r²SCAN+rVV10 predicts that PdO2 in Pnnm has a shear elastic modulus of 93 GPa and an elastic modulus (E) of 243 GPa. rev-vdW-DF2 gives rhombohedral Ga₂S₃ in R-3m a density ρ of 4.11 g cm⁻³ and an energy relative to competing phases of 121 meV atom⁻¹. In experiments on Ga2S3 (hexagonal), the density is 3.7 g/cm³. r2SCAN predicts that orthorhombic Re₅NiOs₄ in Pmma has a density ρ of 20.80 g cm⁻³, an energy relative to competing phases of 14 meV atom⁻¹, a cohesion energy of 7.46 eV/atom and a N(EF) of 0.58 per eV per atom. HSE06 predicts that Ca3HgO4 in R-3 has a calculated direct band gap of 2.74 eV. Boltzmann equation in PET-OMat, on a structure that the potential relaxed and DFT didn't predicts that cubic Ca₃VO₄ in Pm-3m (temperature: 300) has an orientationally averaged κph at room temperature from the BTE with MLIP force constants of 11.05 W m-1 K-1, a MLIP-BTE lattice thermal conductivity κL in the best-conducting direction at room temperature of 11.05 W m-1 K-1, a LTC in the most thermally resistive direction at room temperature from the phonon Boltzmann equation with MLIP force constants of 11.05 W m-1 K-1, a lattice thermal conductivity anisotropy ratio κ_max/κ_min at room temperature (BTE, machine-learned potential) of 1.00, a mean lattice contribution to the thermal conductivity at room temperature with all elements monoisotopic (Boltzmann equation, machine-learnt potential) of 11.12 W m-1 K-1 and a phonon ⟨Γ/ω⟩ at room temperature (MLIP, BTE) of 3.34 %. r2SCAN predicts that cubic Ti₈C₇ in Fm-3m has an electrical resistivity at 300 K of 27.0 μΩ-cm. r2SCAN gives Fe7Ga5Al19 in R3 (temperature: 300) a r2SCAN BTE lattice thermal conductivity along c at room temperature of 1.20 W m-1 K-1. the bands' velocities (r²SCAN, with PBEsol's spin-orbit correction) gives TlOs2O2Br4 in Cmmm (spin-orbit: if heavy) a plasma energy ħω_p calculated with r2SCAN, including any SOC shift of 3.41 eV.